Ag2 Ga2 Se1 Te3 (C2) by HSEsol => calculated E$_{g}$ 1.21 eV
Ca1 Pb1 Sr1 (Pnma) by HSE06 => calculated E$_{g}$ 0.64 eV
Fe2 Si1 (P-3m1) by r2SCAN => calculated E$_{g}$ 0.00 eV
Ba1 O6 Sb2 (P-31m) by HSE06 => calculated E$_{g}$ 4.83 eV